WC run on MgZnO2 (Cmmm) (remark: doubtful: it includes the strain energy of another functional's geometry) finished: energy of mixing from ZnO and MgO in the P42/mnm structure = -5.347 meV/atom
PBEsol+D3 run on orthorhombic ordered Mg0.25Zn0.75O (Amm2) (remark: doubtful: it includes the strain energy of another functional's geometry) finished: energy of mixing from ZnO and MgO in the P42/mnm structure = -3.861 meV/atom